Simulation summary

Within PBEsol on rescaled r2SCAN geometries, an iodine interstitial in CoSi (space group P213, cubic) (I_Si plus the kicked-out Si atom, p_HI = p_H2 = 1 bar, competing compounds not considered) (remark: not checked against measurements; the small cell strains the interstitial, raising its energy) is found to have a common logarithm of the equilibrium I-to-host atom ratio in solid solution at 100 °C of -157.3, a common logarithm of the equilibrium I-to-host atom ratio in solid solution at 400 °C of -89.6 and a common logarithm of the equilibrium I-to-host atom ratio in solid solution at 800 °C of -58.2.
Within PBEsol on rescaled r2SCAN geometries, an iodine interstitial in RhAl (space group Pm-3m, cubic) (in equilibrium with HI and H2 at 1 bar each, compound phases excluded) (remark: not checked against measurements; the small cell strains the interstitial, raising its energy) is found to have a common logarithm of the equilibrium I-to-host atom ratio in solid solution at 100 °C of -162.3, a common logarithm of the equilibrium I-to-host atom ratio in solid solution at 400 °C of -92.2 and a common logarithm of the equilibrium I-to-host atom ratio in solid solution at 800 °C of -59.6.